Calculated properties

strontium nickel germanide Sr2Ni5Ge3 in R-3m, No. 166 by r2SCAN+rVV10 → net magnetic moment μ 0.00 μB/atom
Li2PdPt in P-6m2 by r2SCAN+rVV10 → transport spin polarization (negative if minority spins dominate) 0.0 %, root-mean-square band velocity at E_F 8.79 10⁵ m/s, smallest principal plasma frequency 3.43 eV, ρ_0λ 10.2 10⁻¹⁶ Ω m², product of bulk resistivity and mean free path along the most favourable axis 7.5 10⁻¹⁶ Ω m², resistivity scaling figure of merit ρ_0 × λ (worst axis) 34.9 10⁻¹⁶ Ω m²